Calculated properties

Crystal	System	Functional	Remark	Result
Si(110), with one H on each top Si atom	etch step (*Si)(*SiH)2SiH + HF(g) → (*SiH)2SiHF + *SiH (HF breaking the Si-Si back bond), 1.25 nm² cell	transition-state theory on rev-vdW-DF2//r²SCAN+rVV10	r2SCAN+rVV10 missed its lab check on barriers	log10 of the rate of crossing the barrier in s⁻¹ (from the gas at 1 Torr, per free site, 25 °C) -23.5; log10 of the rate of crossing the barrier in s⁻¹ (from the gas at 1 Torr, per free site, 250 °C) -12.0; log10 of the rate of crossing the barrier in s⁻¹ (from the gas at 1 Torr, per free site, 600 °C) -5.8; log10 of the rate constant of crossing the barrier in s⁻¹ (from the adsorbed state, 25 °C) -17.1
amorphous SiO$_2$ surface with an F coverage of 4.1 nm⁻²	ligand transfer F* + BCl3 → Cl* + BFCl2, which hands Cl to a top Si atom (originally bonded to 3 O and 1 F), 1.45 nm² cell	transition-state theory on ωB97M-V//r²SCAN+rVV10	r2SCAN+rVV10 missed its lab check on barriers; one patch of a glass that a learned potential made	log10 of the rate of crossing the barrier in s⁻¹ (from the gas at 1 Torr, per free site, 150 °C) -13.1; log10 of the rate of crossing the barrier in s⁻¹ (from the gas at 1 Torr, per free site, 250 °C) -10.4; log10 of the rate of crossing the barrier in s⁻¹ (from the gas at 1 Torr, per free site, 350 °C) -8.6; log10 of the rate constant of crossing the barrier in s⁻¹ (from the adsorbed state, 150 °C) -7.6; log10 of the rate constant of crossing the barrier in s⁻¹ (from the adsorbed state, 250 °C) -4.0; log10 of the rate constant of crossing the barrier in s⁻¹ (from the adsorbed state, 350 °C) -1.5